[rev-vdW-DF2] Al(CH3)F2 on Mo(321) (remark: this method missed its lab check): adsorption energy E_ads (negative = bound) = -2.40 eV, E_f (vs. Al(s), CH4(g), HF(g), H2(g)) = -4.45 eV
[ωB97M-V//r²SCAN+rVV10] SO2 adsorbed on the clean, buckled-dimer Si(100)-p(2×2) surface, non-dissociative adsorption, θ = 0.85 nm⁻² (remark: the same calculation in r2SCAN+rVV10 missed its lab check): adsorption energy (negative if bound) = -3.14 eV
[rev-vdW-DF2] Ir(C2H4)2(acac) surface species on the (111) facet of Ir, acac: acetylacetonate (remark: this method missed its lab check): adsorption energy E_ads (negative = bound) = -2.49 eV, E_f (vs. Ir(s), CH4(g), H2O(g), H2(g)) = 8.03 eV
[RPBE-D3//r²SCAN+rVV10] Sr(C5Me5)2 adsorbed on α-cristobalite SiO2(101) with 4.9 single silanols per nm², coverage 0.61 per nm², intact (remark: the same calculation in r2SCAN+rVV10 missed its lab check; at best metastable, as a reacted form is lower in r2SCAN+rVV10): adsorption energy (negative if bound) = -1.10 eV
[ωB97M-V//r²SCAN+rVV10] CF3 on hydroxylated α-Al2O3(0001) with 15.3 bridging OH per nm², non-dissociative adsorption, θ = 0.73 nm⁻² (remark: not checked against measurements): adsorption energy (negative if bound) = -0.28 eV
[RPBE//rev-vdW-DF2] CO2 adsorbed on Al/Ni-terminated NiAl(110) precovered with 8.5 CO per nm², 0.94 nm² cell (remark: the same calculation in rev-vdW-DF2 missed its lab check on clean surfaces): adsorption energy E_ads (negative = bound) = 0.14 eV
[r²SCAN+rVV10//rev-vdW-DF2] O2 adsorbed on Ru(0001) precovered with 2.0 tmm per nm², 1.02 nm² cell, tmm: trimethylenemethane (remark: the same calculation in rev-vdW-DF2 missed its lab check on clean surfaces; an adsorbed state may be short-lived; it may split as it lands): adsorption energy E_ads (negative = bound) = -2.38 eV
[RPBE//rev-vdW-DF2] HCl(ads) on Mo5Si3(110) with Si termination (remark: the same calculation in rev-vdW-DF2 missed its lab check): adsorption energy E_ads (negative = bound) = 0.02 eV
[RPBE] MeOH adsorbed on bare W(110), coverage 0.88 per nm², intact (remark: the same calculation in r2SCAN+rVV10 missed its lab check): adsorption energy (negative if bound) = -0.36 eV
[r²SCAN+rVV10//rev-vdW-DF2] Si2Cl6 adsorbed at the Ni-terminated (100) face of δ-Ni2Si, with axes b < a < c (remark: the same calculation in rev-vdW-DF2 missed its lab check): adsorption energy E_ads (negative = bound) = -1.34 eV, energy of formation from HCl(g), SiH4(g) and H2(g) = -6.26 eV
[RPA+rSE@PBEsol//r²SCAN+rVV10] H2S adsorbed on GaN(0001), with OH on three in four of the top Ga atoms and H2O on the rest, coverage 0.95 per nm², intact (remark: not checked against measurements; the slab has an unscreened polarization field; the surface is metastable, as it has a lower form): adsorption energy (negative if bound) = -0.36 eV
[HSE06-D3//r²SCAN+rVV10] NH3 adsorbate on a bare m-HfO2(001) slab, non-dissociative adsorption, θ = 0.95 nm⁻² (remark: the surface is metastable, as it has a lower form): adsorption energy (negative if bound) = -1.58 eV
[r²SCAN+rVV10] SiMe3(OMe) adsorbed on bare cubic TaN(100), distorted, non-dissociative adsorption, θ = 0.65 nm⁻² (remark: this method missed its lab check; the thin slab distorts; the surface is metastable, as it has a lower form; at best metastable, as a reacted form is lower in r2SCAN+rVV10): adsorption energy (negative if bound) = -1.25 eV
[ωB97M-V//r²SCAN+rVV10] BMe3 adsorbed on bare anatase TiO2(101), non-dissociative adsorption, θ = 0.86 nm⁻² (remark: not checked against measurements): adsorption energy (negative if bound) = -0.67 eV
[RPA+rSE@PBEsol//r²SCAN+rVV10] H2S adsorbed on bare monoclinic ZrO2(-111), coverage 0.75 per nm², intact (remark: not checked against measurements; at best metastable, as a reacted form is lower in r2SCAN+rVV10): adsorption energy (negative if bound) = -0.83 eV
[r²SCAN+rVV10//rev-vdW-DF2] Si2H6 adsorbed on Si-terminated C54-TiSi2(111) (remark: the same calculation in rev-vdW-DF2 missed its lab check; some starts fell apart, so it may be short-lived): adsorption energy E_ads (negative = bound) = -0.60 eV, E_f (vs. SiH4(g), H2(g)) = -0.48 eV
[rev-vdW-DF2] Al(CH2CHCH2)(C2H5)2/IrAl(110) with mixed Al/Ir termination (remark: this method missed its lab check): adsorption energy E_ads (negative = bound) = -2.94 eV, formation energy (reference species: Al(s), CH4(g), H2(g)) = 3.22 eV
[HSE06-D3//r²SCAN+rVV10] ZnEt2 adsorbed on fluorinated wurtzite ZnO(10-10), with 11.9 F per nm², non-dissociative adsorption, θ = 0.50 nm⁻² (remark: not checked against measurements; the surface is metastable, as it has a lower form; a bond of the surface opens): adsorption energy (negative if bound) = -1.02 eV
[optB88-vdW//rev-vdW-DF2] SiH3CH2CHCH2 adsorbed on Si-terminated PtSi(011) (axes b < a < c) (remark: the same calculation in rev-vdW-DF2 missed its lab check): adsorption energy E_ads (negative = bound) = -1.72 eV, energy of formation from CH4(g), SiH4(g) and H2(g) = 1.28 eV
[rev-vdW-DF2//r²SCAN+rVV10] SiH2(NHtBu)2 adsorbed on Si0.5Ge0.5(100)-(2×1), with one H on each dimer atom, non-dissociative adsorption, θ = 0.41 nm⁻² (remark: not checked against measurements; one random arrangement of the alloy): adsorption energy (negative if bound) = -0.52 eV
[r²SCAN+rVV10] substrate-free MoS2 monolayer with sulfur vacancies on 1/16 of its top-face S sites and adsorbed B2H6, non-dissociative adsorption, θ = 0.72 nm⁻² (remark: not checked against measurements): adsorption energy (negative if bound) = -0.26 eV
[r²SCAN+rVV10//rev-vdW-DF2] CH3NCH2 on the Si-terminated IrSi(011) surface (axes b < a < c) (remark: the same calculation in rev-vdW-DF2 missed its lab check): adsorption energy E_ads (negative = bound) = -2.00 eV, energy of formation from CH4(g), NH3(g) and H2(g) = 1.49 eV
[RPBE//rev-vdW-DF2] AlH3(N(CH3)3) adsorbed on Al/Sc-terminated Al3Sc(111) precovered with 16.4 Al per nm², 1.16 nm² cell (remark: the same calculation in rev-vdW-DF2 missed its lab check on clean surfaces; the surface itself rearranges): adsorption energy E_ads (negative = bound) = -0.49 eV
[rev-vdW-DF2//r²SCAN+rVV10] W(CO)6 on the bare Cu2O(111) surface, non-dissociative adsorption, θ = 0.81 nm⁻² (remark: not checked against measurements; the surface is metastable, as it has a lower form; a bond of the surface opens): adsorption energy (negative if bound) = -1.04 eV
[r²SCAN+rVV10//rev-vdW-DF2] surface-bound Al(N(CH3)2)Br2 on the (110) facet of gamma-phase TiAl terminated by aluminum atoms (remark: the same calculation in rev-vdW-DF2 missed its lab check; the slab's lower magnetic state isn't used): adsorption energy E_ads (negative = bound) = -2.67 eV, formation energy (reference states: Al(s), HBr(g), CH4(g), NH3(g), H2(g)) = -3.05 eV
[RPBE//rev-vdW-DF2] AlCl adsorbate on the aluminum-terminated (001) face of θ-CuAl2 (remark: the same calculation in rev-vdW-DF2 missed its lab check): adsorption energy E_ads (negative = bound) = -1.33 eV, formation energy (reference species: Al(s), HCl(g), H2(g)) = -0.99 eV
[r²SCAN+rVV10//rev-vdW-DF2] SiH3CH2CHCH2(ads) on CoSi2(111) with Si termination (remark: the same calculation in rev-vdW-DF2 missed its lab check): adsorption energy E_ads (negative = bound) = -0.99 eV, energy of formation from CH4(g), SiH4(g) and H2(g) = 2.41 eV
[r²SCAN+rVV10] H2 adsorbed on bare Ti(0001), coverage 0.84 per nm², intact (remark: this method missed its lab check; the slab's magnetism is unchecked; the slab's magnetism is probably much exaggerated; at best metastable, as a reacted form is lower in r2SCAN+rVV10): adsorption energy (negative if bound) = -0.17 eV
[RPBE] C2H2 on NH-terminated TiN(111), with 1 ML NH in the next-layer N sites, non-dissociative adsorption, θ = 1.08 nm⁻² (remark: not checked against measurements; an idealized termination): adsorption energy (negative if bound) = -0.04 eV
[rev-vdW-DF2//r²SCAN+rVV10] N2H4 on hydroxylated rutile SnO2 (110) with 4.7 on-top OH and 4.7 bridging OH groups per nm², non-dissociative adsorption, θ = 0.78 nm⁻² (remark: not checked against measurements; depends on the slab's thickness): adsorption energy (negative if bound) = -0.68 eV
[optB88-vdW//rev-vdW-DF2] Si2H6 adsorbed on the (110) facet of tetragonal-phase MoSi2 terminated by molybdenum and silicon (remark: the same calculation in rev-vdW-DF2 missed its lab check; an adsorbate has partly split): adsorption energy E_ads (negative = bound) = -1.92 eV, E_f (vs. SiH4(g), H2(g)) = -1.79 eV